Simulation summary

At the r2SCAN level, YSc2Rh [Pnma] shows a ⟨V_Bader⟩(Y) of 20.2 Å3, a ⟨V_Bader⟩(Sc) of 17.9 Å3 and a ⟨V_Bader⟩(Rh) of 37.0 Å3.